{"compound": "Mo (molybdenum)", "space_group": "Im-3m, cubic", "system": "shear plane (110), shear direction [1-10], remaining stresses zero", "method": "r²SCAN", "lowest phonon frequency at 14% shear strain (small-supercell wavevectors, translational modes excluded, negative if imaginary) [THz]": 2.89}
{"compound": "RuAl (ruthenium aluminide)", "space_group": "Pm-3m, cubic", "system": "shear plane (123), shear direction [11-1], remaining stresses zero", "method": "r²SCAN", "remark": "run without spin, though a magnetic state lies lower at the highest stress", "lowest phonon frequency at 14% shear strain (small-supercell wavevectors, translational modes excluded, negative if imaginary) [THz]": 2.30, "lowest phonon frequency at 17.5% shear strain (small-supercell wavevectors, translational modes excluded, negative if imaginary) [THz]": 1.25}